Calculations on C$_{11}$H$_{8}$Cl$_{3}$HgN$_{3}$O (P$\bar{1}$) with r²SCAN+rVV10 yield a volume per atom of 11.8 Å3/atom.
With r2SCAN meta-GGA, we obtain for Ti3In2Ga (Cmmm) a volume per atom of 17.9 Å3/atom.
Calculations on LiScI4 (C2/m) with r²SCAN+rVV10 yield a volume per atom of 34.0 Å3/atom.
With r2SCAN meta-GGA, we obtain for CuMn$_{2}$Sb$_{3}$ (P$\bar{4}$m2) a volume per atom of 19.3 Å3/atom.